Mg3Si2Te6 (P-31c)
functional: r2SCAN+rVV10
density: 4.70 g/cm³
energy above competing phases: -22 meV/atom
cohesive energy: 3.35 eV/atom

BaIn4I6 (C2/m)
functional: r2SCAN+rVV10
density: 4.62 g/cm³
cohesive energy: 2.82 eV/atom

LuOAt (C2/m)
functional: r2SCAN+D4
density: 8.56 g/cm³

KNa₂B₃O₆ (P1)
functional: r²SCAN
density: 2.47 g/cm³
energy above competing phases: 22 meV/atom
cohesive energy: 5.64 eV/atom